At the PBEsol+DMFT level, a nickel dopant on an iridium site in ZnIr2Sr (space group No. 166) (substitution level 1/16) shows a largest long-lived d-shell local moment in the paramagnetic state of 0.080 Bohr magnetons and a maximum equal-time d-shell moment of 0.954 Bohr magnetons.